Simulation summary

We ran ωB97M-V//ωB97X-D3(BJ) on the gas-phase ligand exchange SiH2F2 + BH3 → SiH3F + BH2F (remark: not checked against measurements) and found that its 298 K activation enthalpy for the singlet channel measured from the separated-reactant asymptote is 45.0 kJ mol⁻¹. When the reaction Rh(hfac)(CO)2* + O* → Rh(CO)2* + CF3C(O)2CHC(CF3)O* on Rh(211) precovered with 5.6 O per nm² (1.78 nm² cell, hfac: hexafluoroacetylacetonate) is calculated with r2SCAN+rVV10//rev-vdW-DF2 (remark: the same calculation in rev-vdW-DF2 missed its lab check on clean surfaces' barriers; the layer rearranges into a higher form than its reference, and a lower one may exist; the barrier may be too low, as DFT didn't follow the whole path; DFT didn't follow the whole path; the slab's lower magnetic state isn't used), the reaction barrier referenced to the separately adsorbed reactants is 1.13 eV.